{"formula": "OH-terminated α-cristobalite SiO2(101) with 4.9 single Si-OH groups per nm²", "case": "loss peak (mostly the Si-O stretch of O bonded to In and Si) in the infrared difference spectrum (after less before, reacting groups only, field normal to the surface, 20 cm-1 line width) of the step In-O-H* + HfCl4 → In-O-HfCl3* + HCl (earlier: InMe3 binds at O-H and loses Me as CH4, then H2O replaces the grafted group's Me with OH, releasing CH4 (twice)), 1.6 nm² supercell", "xc": "r²SCAN+rVV10", "remark": "such values missed their lab check in r2SCAN+rVV10; the product may have lower forms", "harmonic wavenumber [cm-1]": 1044}